Computed values

amorphous InGaZnO₄ generated with a cooling rate of 270 K/ps, In atom (bonded to 6 O; 2.68 Å from the defect) at interstitial H (charge +1; as a hydroxyl; nearest metals Zn at 2.4 Å, Zn at 2.6 Å, In at 2.7 Å, Ga at 3.0 Å and In at 3.0 Å)
functional: HSE06 on r²SCAN geometries
remark: such values missed their lab check, which had only other elements; a learned potential made the glass; includes a lasting rearrangement of the glass
C_Q(¹¹⁵In): 201 MHz

a-InGaZnO (In:Ga:Zn = 3:1:1), In atom (with a share of the trapped electrons; neighbours O at 2.15, 2.16, 2.20, 2.22 and 2.35 Å; nearest metal Ga at 2.96 Å; 1.93 Å from the defect) at an O vacancy (charge 0; the missing O was bonded to 2 In and 1 Ga; nearest metals Ga at 1.6 Å, In at 1.9 Å, In at 2.6 Å, In at 3.5 Å and In at 3.7 Å)
functional: HSE06 on r²SCAN geometries
remark: such values missed their lab check, which had only other elements; a learned potential made the glass; it may ionize in a larger cell
C_Q(¹¹⁵In): -154 MHz
asymmetry ηQ of the quadrupole coupling tensor: 0.71

amorphous In-Ga oxide (In:Ga = 1:1), In atom (bonded to 5 O; 3.44 Å from the defect) at an O vacancy holding one H (charge -1; as H on metal; the missing O was bonded to 3 In; nearest metals In at 1.7 Å, In at 1.9 Å, In at 2.4 Å, Ga at 3.4 Å and In at 3.4 Å)
functional: HSE06 on r²SCAN geometries
remark: such values missed their lab check, which had only other elements; a learned potential made the glass; metals trap two of the electrons, and in HSE06 such forms are almost never as stable as charge +1
C_Q(¹¹⁵In): 341 MHz

a-InGaZnO (In:Ga:Zn = 2:3:1), In atom (bonded to 5 O at 2.13 to 2.19 Å), quenched, defect-free, sample ID 2
functional: HSE06 on r²SCAN geometries
remark: such values missed their lab check, which had only other elements; a learned potential made the glass
C_Q(¹¹⁵In): 213 MHz

amorphous In-Ga oxide (In:Ga = 2:1), In atom (bonded to 7 O at 2.06 to 2.44 Å), defect-free, quenched sample 2
functional: LAK on r²SCAN geometries
remark: such values missed their lab check, which had only other elements; a learned potential made the glass
C_Q(¹¹⁵In): -275 MHz

a-InGaZnO (In:Ga:Zn = 2:1:1), In atom (bonded to 5 O at 2.05 to 2.48 Å), quenched, defect-free, sample ID 4
functional: LAK on r²SCAN geometries
remark: such values missed their lab check, which had only other elements; a learned potential made the glass
C_Q(¹¹⁵In): -294 MHz

a-InGaZnO (In:Ga:Zn = 1:3:2), In atom (bonded to 5 O at 2.06 to 2.55 Å), quenched, defect-free, sample ID 3
functional: LAK on r²SCAN geometries
remark: such values missed their lab check, which had only other elements; a learned potential made the glass; the sign means little, as η is near 1
C_Q(¹¹⁵In): 240 MHz

a-InGaZnO (In:Ga:Zn = 4:1:1), In atom (bonded to 5 O at 2.08 to 2.21 Å), quenched, defect-free, sample ID 2
functional: r²SCAN with semicore states
remark: such values missed their lab check, which had only other elements; a learned potential made the glass; the sign means little, as η is near 1
C_Q(¹¹⁵In): 208 MHz